Simulation summary

Task: estimate the r²SCAN result for a (10-1)-oriented surface of CaTa<sub>2</sub>O<sub>6</sub> (calcium metatantalate) [C2/m] (top layer O, then O and TaO).
Answer: filled surface states above valence top 0.60 eV and tensile surface stress averaged over directions 1.9 N/m

Task: estimate the r2SCAN+U result for a (10-12)-oriented surface of barium magnesium nickel fluoride BaMgNiF<sub>6</sub> [P-31c] (top layer 4 F, then MgNi).
Answer: filled surface states above valence top 0.38 eV, empty surface states below conduction bottom 0.53 eV and tensile surface stress averaged over directions 0.7 N/m

Task: estimate the r²SCAN result for the (010) surface of SrV3O9 [C2221] (ending in 2 O over 2 V).
Answer: filled surface states above valence top 0.11 eV and tensile surface stress averaged over directions 0.7 N/m

Task: estimate the r2SCAN+U result for the VB<sub>2</sub>O<sub>4</sub>(010) surface [C2/c] (top layer VO<sub>2</sub>, then 2 B).
Answer: filled surface states above valence top 0.26 eV, empty surface states below conduction bottom 1.02 eV and tensile surface stress averaged over directions -0.5 N/m

Q: What does r²SCAN give for the (010) surface of Ba2V2O7 [P-1] (ending in O over VO)?
A: The filled surface states above valence top is 0.36 eV and the tensile surface stress averaged over directions is 0.7 N/m.

Q: What does r²SCAN give for the (10-11) surface of Sc2(HPO3)3 [P63/m] (ending in H over O and ScPO2)?
A: The filled surface states above valence top is 0.32 eV and the tensile surface stress averaged over directions is 0.3 N/m.

Q: What does r²SCAN give for a (10-10)-oriented surface of barium niobium oxide BaNb<sub>4</sub>O<sub>11</sub> [P6<sub>3</sub>22] (top layer half a layer of Nb<sub>2</sub>O<sub>2</sub>, then 2 O and 2 O)?
A: The filled surface states above valence top is 0.26 eV and the tensile surface stress averaged over directions is -0.4 N/m.

Q: What does r²SCAN give for the olivine-type LiMgAsO<sub>4</sub>(101) surface (top layer half a layer of Li, then 2 O)?
A: The filled surface states above valence top is 0.37 eV and the tensile surface stress averaged over directions is -0.5 N/m.